r2SCAN meta-GGA run on cubic OSc3Zn3 in Fd-3m finished: formation energy = -1.24 eV/atom
r²SCAN0 run on Rb3YF6 in P21/c finished: static dielectric constant = 7.8